DFT results

Compound	Symmetry	Case	Functional	Remark	Result
Mn-decorated (10-13)[1-210] symmetric tilt grain boundary in hcp Ru	-	Ru-site substitution, solute areal density 4.5 nm⁻²	r2SCAN + Landauer transport	this method missed its lab check on pure metals' clean boundaries; the functionals differ widely on the added resistance; what a magnetic solute adds depends strongly on the functional; may not be converged	specific resistance added to the clean boundary's 0.174 fΩ m²; specific resistance 0.492 fΩ m²; mean electron reflection probability 46.4 %; Landauer conductance per area 0.9428 ×10¹⁵ S/m²
amorphous Si2N2O with surface coverages of 1.7 nm⁻² for NH2, 3.4 nm⁻² for OH and 3.4 nm⁻² for NH	-	reaction O-H* + HfCl4 → O-HfCl3* + HCl, 1.18 nm² periodic slab, gas held at 10 Pa	transition-state theory on ωB97M-V//r2SCAN+rVV10	r2SCAN+rVV10 missed its lab check on sticking probabilities; its edge-sharing tetrahedra may be unusually reactive; one patch of a glass that a learned potential made; the adsorbed by-product has given its proton to another atom; the saddle may be that of another motion; the slab has a lower form	log10 of the reverse rate constant in s⁻¹ (250 °C) 10.9
Mo(110) with one threefold-site O atom per two top-layer Mo atoms (2×1 periodicity)	-	surface Mo atom (bonded to O and 10 Mo, and to C of the adsorbate; 1.1 Å below the adsorbate-free surface's top heavy atom) beside intact adsorbed HfCp2Me2, at a coverage of 0.89/nm²	r2SCAN on r2SCAN+rVV10 geometries	at best metastable, as a reacted form is lower	Bader charge of Mo (ground state) 0.53 e; Bader charge of Mo (with the core hole, counting its charge) 0.07 e
Pbcn-phase HfO2 supercell with substitutional doping of 12.5 Nb per 100 cations and 6.25 N per 100 anions	-	fully relaxed, single Hf28Nb4O60N4 SQS	r2SCAN+rVV10	-	volume per cation site 36.20 Å³
Ni substituting for Ti at the (011) twin boundary in C54 TiSi2	-	0.88 solute atoms per nm², with a the shortest axis and c the longest	DFT-PBEsol	not checked against measurements	segregation energy from the same sort of site in bulk TiSi2 (negative if bound) (most stable site) -0.03 eV
gas-phase reaction Ir(iPr-amd)(C2H4)2 + NH3 → Ir(NH2)(C2H4)2 + HiPr-amd	-	iPr-amd: N,N'-diisopropylacetamidinato	CCSD(T)//PBE0-D3(BJ)	not checked against measurements; the saddle lies below the separated products; the barrier from the reactants' complex may be much higher	activation enthalpy at 298 K (one step, from separated reactants) 9.1 kJ/mol
monoclinic HfO2	P2_1/c	H–H complex (H(i)–H(i)), charge +1, spin 1/2, about C1 symmetry, nucleus: H with 1 O at 0.98 Å and 1 Hf at 2.37 Å, part of the defect, 3.11 Å from the atom with the most spin	DFT-HSE06	this charge is never the stable one	principal ¹H hyperfine value (smallest in size) -0.71 MHz; principal ¹H hyperfine value (middle in size) -0.89 MHz; principal ¹H hyperfine value (largest in size) 2.82 MHz
amorphous InGaZnO4 (cooled at 3 K/ps)	-	O atom (bonded to 2 Ga and 1 Zn; 3.00 Å from the defect) at an O vacancy (charge +2; the missing O was bonded to 1 In and 2 Ga; nearest metals Ga at 2.4 Å, Zn at 2.7 Å, Ga at 2.7 Å, In at 2.8 Å and Zn at 2.8 Å)	DFT-r2SCAN	such values missed their lab check; a learned potential made the glass	quadrupole coupling C_Q of ¹⁷O 5.27 MHz; field-gradient asymmetry η 0.80
amorphous indium-gallium oxide (2:1 In:Ga)	-	In atom (bonded to 5 O; 3.14 Å from the defect) at an O vacancy holding one H (charge +1; as H on metal; the missing O was bonded to 2 In and 1 Ga; nearest metals In at 1.9 Å, In at 2.1 Å, Ga at 2.6 Å, Ga at 3.1 Å and Ga at 3.3 Å)	DFT-r2SCAN	such values missed their lab check, which had only other elements; a learned potential made the glass	quadrupole coupling C_Q of ¹¹⁵In 312 MHz; field-gradient asymmetry η 0.11
an isolated pair of neutral Li and F atoms	-	lowest electronic state found, relative to the separate atoms	scalar-relativistic PBE0	not checked against measurements	interaction energy (0.25 Å apart) 433.2 eV; interaction energy (0.3 Å apart) 285.2 eV; interaction energy (0.35 Å apart) 196.1 eV; interaction energy (0.4 Å apart) 140.6 eV; interaction energy (0.45 Å apart) 105.0 eV; interaction energy (0.5 Å apart) 81.57 eV
InP	F-43m	1/2[1-10](111) slip, slip between the closely spaced atomic planes (glide set)	LDA on r2SCAN geometries	not checked against measurements	unstable stacking fault energy (also relaxed sideways) 1166 mJ/m²
β-Si3N4(0001), surface coverage 6.0 NH2 nm⁻² and 6.0 NH nm⁻²	-	reaction N-H* + SiI4 → N-SiI3* + HI (first ligand exchange), slab model with a 1.50 nm² lateral cell	rev-vdW-DF2//r2SCAN+rVV10	r2SCAN+rVV10 missed its lab check on barriers; a lower path may exist	activation barrier (from the adsorbed state) 1.00 eV; transition-state energy (relative to the separated reactants) 0.55 eV; reverse barrier (from the adsorbed products) 1.16 eV; overall barrier (largest rise from any state to a later one, desorption included) 1.00 eV
the gas-phase reaction Al(C2H5)2(CH3) → Al(C2H5)(CH3) + C2H5	-	-	ωB97M-V//PBE0-D3(BJ) in PySCF	not checked against measurements	reaction enthalpy at 298 K 329.5 kJ/mol
the gas-phase dissociative ionization e⁻ + SiBr(NMe2)2 → Si(NMe2)2⁺ + Br + 2 e⁻	-	-	ωB97M-V//ωB97X-D3(BJ)	not checked against measurements	thermochemical threshold energy at 0 K 9.61 eV
α-quartz SiO2	-	B–F complex (B(Si)–F(O)), charge 0, C1 symmetry, local vibrational mode: the 2nd highest of 5	DFT-r2SCAN	-	share of the mode's kinetic energy (on the defect's B) 0.53; share of the mode's kinetic energy (on an O 1.37 Å from the defect's B, the highest in share of 3 such) 0.16; share of the mode's kinetic energy (on an O 1.37 Å from the defect's B, the 2nd highest in share of 3 such) 0.15; share of the mode's kinetic energy (on an O 1.37 Å from the defect's B, the 3rd highest in share of 3 such) 0.03; angle of the motion from the c axis (for the defect's B) 70 degrees
otherwise H-passivated Si(110) surface	-	reaction NH3(g) → NH2* + H* (dissociative adsorption) at two top atoms that surface each other across a trough (bare Si and bare Si), slab model with a 1.25 nm² lateral cell	HSE06-D3(BJ)//r2SCAN+rVV10	r2SCAN+rVV10 missed its lab check on barriers	activation barrier (from the adsorbed state) 0.28 eV; transition-state energy (relative to the separated reactants) -1.40 eV; reverse barrier 1.05 eV
the gas-phase reaction Hf(MeCp)2(CH3)2 + SiH3OH → Hf(OSiH3)(MeCp)2(CH3) + CH4	-	second reactant: a molecular model of a lone silanol, in its smallest model; surface modeled: silica	ωB97X-D3(BJ)	-	Hf-O distance (new bond in the first product) 1.98 Å; Hf-O Mayer bond order (new bond in the first product) 0.91; Hirshfeld charge on the Hf in the first product 0.58 e; H-C distance (new bond in the second product) 1.10 Å; H-C Mayer bond order (new bond in the second product) 1.00
free-standing 2H-MoSe2 monolayer with Cu at the Se site	-	-	rev-vdW-DF2	a lower bound, as the guest's own compounds aren't counted; not checked against measurements	formation energy when neutral (Mo-rich, with Cu from fcc Cu) 2.34 eV; formation energy when neutral (Se-rich, with Cu from fcc Cu) 3.26 eV
wurtzite AlN with Zr on 6.25% of the cation sites and compensating vacancies on 2.08% of the cation sites	-	(0001) film at -1% biaxial strain, one quasi-random Al44Zr3N48 cell	HSE06 on r2SCAN+rVV10 geometries	this method missed its lab check	calculated band gap (counting any defect levels) 3.70 eV
gaseous SI	-	name: sulfur monoiodide	ωB97M-V//ωB97X-D3(BJ)	-	S 3p share of the extra electron's orbital in the relaxed anion 82 %; I 5p share of the extra electron's orbital in the relaxed anion 17 %; root-mean-square radius of the extra electron's orbital in the relaxed anion 1.7 Å
the reaction Si2H6* → SiH3SiH2* + H* on Mo/Si-terminated tetragonal MoSi2(110)	-	-	RPBE//rev-vdW-DF2	it probably has a faster way to split	energy of the transition state relative to the gas-phase reactant -0.33 eV
amorphous multicomponent oxide with In, Ga and Zn cations in a mole ratio of 1:3:6	-	Ga atom (bonded to 4 O at 1.80 to 1.87 Å) (the 2nd highest in coupling of 4 such), quenched structure 3, no defects	LAK on r2SCAN geometries	such values missed their lab check; a learned potential made the glass	quadrupole coupling C_Q of ⁷¹Ga 18.4 MHz
initially bare bixbyite Y2O3(111) surface at an adsorbed HF coverage of 9.3 nm⁻²	-	periodic surface cell, 1.94 nm² in area	r2SCAN+rVV10	a rebuilt layer, which a real surface needn't reach	highest occupied level of the slab's upper half (relative to vacuum) -6.36 eV; lowest unoccupied level of the slab's upper half (relative to vacuum) -1.23 eV
wurtzite ZnO	-	N–N complex (N(O)–N(O)), charge -1, spin 1/2, about Cs symmetry, nucleus: N with 4 Zn at 1.93 to 1.96 Å, part of the defect and with the most spin, mean of 2 alike	DD-PBE0 on HSE06 geometries	-	isotropic ¹⁴N hyperfine coupling a 18.5 MHz; axial ¹⁴N hyperfine coupling b (A∥ = a + 2b) 19.3 MHz; quadrupole coupling eQVzz/h of ¹⁴N 3.16 MHz; net spin on the atom (in its Voronoi cell) 0.394 electrons
bare TiN(100) surface	-	reaction MoCp2H2 → MoH2(C5H5)* + C5H5* (MoCp2H2 = bis(cyclopentadienyl)dihydridomolybdenum) at a full inhibitor layer of acetylacetone (enol) (bound by Hacac → C5H7O2* + ½ H2; 3.4 per nm²), less one molecule per cell,, 1.78 nm² periodic slab, gas held at 10 Pa	transition-state theory on r2SCAN+rVV10	not checked against measurements; a structure isn't fully relaxed; from a constrained structure, not a true saddle; its electronic state is in doubt; with estimated vibrations	Arrhenius activation energy of the reaction from the adsorbed state (250 °C) 3.75 eV; log10 of the prefactor of the reaction from the adsorbed state in s⁻¹ (250 °C) 12.3; log10 of the rate constant of the reaction from the adsorbed state in s⁻¹ (250 °C) -23.9; log10 of the reaction probability per collision (250 °C) -36.9
TlCu2S2	I4/mmm	r2SCAN lattice parameters and atomic positions	DFT-PBEsol	-	product ρλ of resistivity and mean free path (constant mean free path, along a) 16.0 ×10⁻¹⁶ Ω m²; product ρλ of resistivity and mean free path (constant mean free path, along c) 49.1 ×10⁻¹⁶ Ω m²; product ρλ of resistivity and mean free path (constant mean free path, from the conductivity's mean over directions) 20.7 ×10⁻¹⁶ Ω m²
gaseous ZrCl3(acac)⁺	-	doublet, cation of: (acetylacetonato)trichlorozirconium	ωB97X-D3(BJ)	-	Hirshfeld charge on the Zr atom 0.68 e; Hirshfeld charge on each Cl atom -0.12 e; Hirshfeld charge on the acetylacetonato ligand 0.70 e; Hirshfeld spin population on the Zr atom 0.01; Hirshfeld spin population on each Cl atom 0.01; Hirshfeld spin population on the acetylacetonato ligand 0.98
gas-phase dissociation BuPO3H2⁺ (rearranged) → CH2CH2P(O)(OH)2⁺ (rearranged) + C2H5	-	parent molecule: butylphosphonic acid	ωB97M-V//ωB97X-D3(BJ)	not checked against measurements	dissociation energy at 0 K 2.72 eV
Al-terminated θ-CuAl2(110) with 8.0 C atoms per nm², deposited at random and annealed	-	mean of 2 samples, cut with its top layer 1.35 Å above the next (Al) layer, termination variant 1, 163 Å² surface cell	DFT-r2SCAN	not checked against measurements	fraction of reflected electrons that keep their in-plane wavevector 0.30; fraction of electrons reflected into another band 0.47
hcp Co	P6_3/mmc	substitutional Zr (Zr(Co))	DFT-PBEsol	the same calculation in RPBE missed its lab check	lowest principal value of the elastic dipole (positive if it expands the crystal) 12.9 eV; middle principal value of the elastic dipole (positive if it expands the crystal) 12.9 eV; highest principal value of the elastic dipole (positive if it expands the crystal) 14.5 eV
the gas-phase reaction Zn(NH2)(NMe2) → Zn(NMe2) + NH2	-	-	ωB97M(2)//PBE0-D3(BJ)	not checked against measurements	bond dissociation enthalpy at 298 K 362.6 kJ/mol
zinc blende AlN with Gd on 16.7% of the cation sites	-	stress-free, one quasi-random Al40Gd8N48 cell	r2SCAN+rVV10	-	volume per cation site 23.07 Å³